{"compound": "Na3TaNb2O9", "space_group": "P-3m1", "method": "MACE-MPA-0 (machine-learned potential)", "remark": "doubtful: the cell and its end members may not have kept one structure", "energy of mixing from NaTaO3 and NaNbO3 in the Pm-3m structure [meV/atom]": -1.367}